* GaZn4Sc (P6/mmm, no. 191): r2SCAN electron occupation of the 3d subshell per scandium atom 2.5, occupied Sc 3d band center relative to the Fermi level -1.99 eV, electron occupation of the 3d subshell per zinc atom 10, occupied Zn 3d band center relative to the Fermi level -7.70 eV, electron occupation of the 4s subshell per gallium atom 1.6, occupied Ga 4s band center relative to the Fermi level -6.50 eV
* In2Ni9W (P4/mmm, no. 123): r2SCAN electron occupation of the 5d subshell per tungsten atom 5.0, occupied W 5d band center relative to the Fermi level -4.07 eV, electron occupation of the 3d subshell per nickel atom 8.9, occupied Ni 3d band center relative to the Fermi level -2.02 eV, electron occupation of the 5s subshell per indium atom 1.3, occupied In 5s band center relative to the Fermi level -6.82 eV
* PaC2 (I4/mmm, no. 139): r2SCAN electron occupation of the 6d subshell per protactinium atom 2.5, occupied Pa 6d band center relative to the Fermi level -4.18 eV, electron occupation of the 5f subshell per protactinium atom 1.6, occupied Pa 5f band center relative to the Fermi level -1.54 eV, electron occupation of the 2p subshell per carbon atom 2.9, occupied C 2p band center relative to the Fermi level -4.31 eV
* Hf3ScGe4 (Pm, no. 6): r2SCAN electron occupation of the 4p subshell per germanium atom 2.9, occupied Ge 4p band center relative to the Fermi level -3.57 eV
* Ti2AsSe6 (C2/m, no. 12): r2SCAN+rVV10 electron occupation of the 3d subshell per titanium atom 2.7, occupied Ti 3d band center relative to the Fermi level -2.53 eV, electron occupation of the 4s subshell per arsenic atom 1.8, occupied As 4s band center relative to the Fermi level -10.79 eV, electron occupation of the 4p subshell per arsenic atom 2.8, electron occupation of the 4p subshell per selenium atom 4.4
* TlCa2AcTe4 (P2/m): r2SCAN+rVV10 electron occupation of the 5s subshell per tellurium atom 1.7, band center ε_5s − E_VBM of occupied Te states -10.58 eV, electron occupation of the 5p subshell per tellurium atom 4.9, band center ε_5p − E_VBM of occupied Te states -2.12 eV
* V2Rh2Pd (P4/mbm): r2SCAN electron occupation of the 3d subshell per vanadium atom 3.8, occupied V 3d band center relative to the Fermi level -2.23 eV, electron occupation of the 4d subshell per rhodium atom 8.2, occupied Rh 4d band center relative to the Fermi level -3.54 eV, electron occupation of the 4d subshell per palladium atom 9.3, occupied Pd 4d band center relative to the Fermi level -2.94 eV
* C10H4F2I2N2 (C2/c, no. 15): r2SCAN+rVV10 electron occupation of the 5p subshell per iodine atom 4.8, band center ε_5p − E_VBM of occupied I states -1.16 eV, electron occupation of the 2p subshell per fluorine atom 5.3, band center ε_2p − E_VBM of occupied F states -5.88 eV